First-principles data

Crystal  System  Theory  Remark  Result
amorphous Si2N2O terminated with 1.7 NH2, 3.4 OH and 3.4 NH groups per nm²  etch step (*N)(*O)2SiF + HF(g) → (*O)2SiF2 + *NH (HF breaking the Si-N back bond), Si with F at 1.59 Å, O at 1.62 and 1.62 Å and N at 1.70 Å in the initial state, 1.70 Å bond ruptured, 1.18 nm² per cell  r²SCAN+rVV10  its edge-sharing tetrahedra may be unusually reactive; one patch of a glass that a learned potential made; one site of one small amorphous model; the surface is metastable, as it has a lower form  ΔZPE of reaction, from isolated reactants to product 0.14 eV
uncovered W(110) surface  reaction SiH2Cl* → SiH2* + Cl* (further dissociation; following SiH2Cl2 → SiH2Cl* + Cl*; the grafted Si is bonded to three W of the surface), cell cross-section 1.13 nm² parallel to the surface  r²SCAN+rVV10  -  ΔZPE of reaction 0.02 eV
H-terminated Ge(100)-(2×1) (one H per dimer atom)  etch step (*Ge)GeF3 + HF(g) + NH3(g) → *GeH + GeF4(g) + NH3(g) (HF breaking the last Ge-Ge back bond, with NH3 as the proton's relay; once the site has reacted with 2 HF), computational cell spanning 1.28 nm² in the surface plane  r²SCAN+rVV10  may include the relief of strain in an etched pit  zero-point energy correction to the reaction energy from separated reactants to separated products 0.00 eV
H-terminated Si(100)-(2×1) (one H per dimer atom)  etch step (*Si)2(*SiH)Si• + F2(g) → (*Si)2(*SiH)SiF + F(g) (the dangling bond taking F from F2), computational cell spanning 1.18 nm² in the surface plane  r²SCAN+rVV10  other bonds change too  zero-point energy correction to the reaction energy from separated reactants to separated products 0.01 eV
hydroxylated α-phase Al2O3(0001) at 15.3 bridging OH per nm²  reaction O-WF5* + H2O → O-WF4(OH)* + HF (co-reactant's ligand exchange; following O-H* + WF6 → O-WF5* + HF; the grafted W is bonded to one O of the surface), calculated in a cell of 1.37 square nanometers  r²SCAN+rVV10  other bonds change too  zero-point energy correction to the reaction energy (separated reactants to separated products) -0.05 eV
AlN glass  reaction Al-N + H2S → Al-SH + H-N of one molecule with one Al-N bond, one representative bond of length 1.97 Å between the attacked Al (bound to 4 N) and the departing N (bound to 4 Al, at 89°, 107° and 112° to the bond)  r²SCAN+rVV10  a learned potential made the glass; other bonds change too; the molecule falls apart with no barrier  ZPE(products) − ZPE(free reactant molecule) − ZPE(empty glass) 0.20 eV
β-Si3N4(0001) surface with 6.0 NH2 and 6.0 NH groups per nm²  etch step (*N)Si(OH)3 + H2O(g) + NH3(g) → *NH + NH3(g) + Si(OH)4(g) (H2O breaking the last Si-N back bond, with NH3 as the proton's relay; once the site has reacted with 2 H2O), simulation cell with a 1.50 nm² cross-section parallel to the surface  r²SCAN+rVV10  -  zero-point energy correction to the reaction energy, from separated reactants to separated products 0.04 eV